{"formula": "LiAgS", "sg": "Cmcm", "xc": "rSCAN", "remark": "doubtful: it includes the strain energy of another functional's geometry", "heat of formation [eV atom⁻¹]": -0.74}